Simulation summary

crystal & symmetry & functional & remark & lowest optical phonon at the zone centre (negative if imaginary) [cm⁻¹] \\
\hline
ordered Al₀.₆In₀.₄N & Immm, no. 71 & SevenNet-0 (machine-learned potential) & - & -278.5 \\
Mg4Au3In & R-3m & PET-OMAD-S (machine-learned potential) & - & 34.34 \\
RuCoPtAl & F4̄3m, no. 216 & PET-OMat-S (machine-learned potential) & - & 143.7 \\
MgPd₆In & P4/mmm, no. 123 & PET-OMAD-S (machine-learned potential) & - & 91.06 \\
NbTaCo₃Ir & R3m, no. 160 & DFT-r2SCAN & doubtful & 91.39 \\
CrFe₃ & Pmmn, no. 59 & DFT-PBEsol & - & 164.9 \\
FeIn2 & Fddd & PET-OMat-S (machine-learned potential) & not the ground state; doubtful: it relaxed to a cell whose proportions differ from the given one's by over 8% & -59.30 \\
CaLaSeS & P4mm & SevenNet-0 (machine-learned potential) & - & 37.51 \\
AgCu₇ & Fm3̄m, no. 225 & DFT-PBEsol & - & 94.65 \\
MgCd₂Sc₆Pb₃ & C2/m, no. 12 & DFT-PBEsol & - & 54.51 \\
Mg₂Lu₃In & Cmmm, no. 65 & MACE-MPA-0 (machine-learned potential) & - & 31.67 \\
CaCoIn₂ & Cmcm, no. 63 & SevenNet-l3i5 (machine-learned potential) & - & 66.67 \\